DFT results

## Ba2CoAuN in P4/mmm
PBEsol+DMFT results
largest persistent d-electron local moment in the paramagnet: 1.193 μB
maximum equal-time d-shell moment: 1.845 μB
mass enhancement factor: 3.103

## LiMgIrSn in F-43m
GGA-PBEsol results
lowest optical phonon frequency at Γ (imaginary shown as negative): 135.6 1/cm
electron-phonon mass enhancement parameter λ: 0.376
electron mean free path at room temperature: 10.36 nm